compound; system; method; result
first transition state encountered when aqueous Cl⁻ breaks the Ta-O bond of TaO(OH)2-OTaO(OH)2 (a cluster representing Ta2O5); "3 further explicit waters, etchant at 1 mol/L, a path on which the metal first binds the new group; at this point: Ta-Cl forms"; ωB97M-V/SMD//B3LYP-D4; "Ta-O Wiberg bond order (bond to the leaving group) 0.46; IAO partial charge of the central Ta 1.93 e; net atomic charge of the leaving O from IAO population analysis -0.80 e; Ta-Cl WBO (bond being formed) 0.08"
third intermediate in the aqueous cleavage of the Ta-O bond of TaO(OH)2-OTaO(OH)2 (a cluster model of Ta2O5) by H2SO4; "3 further explicit waters, etchant at 1 mol/L, its parts already together, a path on which the metal first binds the new group; at this point: with the bond whole and a new group other than water on the metal"; ωB97M-V/SMD//B3LYP-D4; "Ta-O Wiberg bond order (bond to the leaving group) 0.20; IAO partial charge of the central Ta 2.00 e; net atomic charge of the leaving O from IAO population analysis -0.68 e"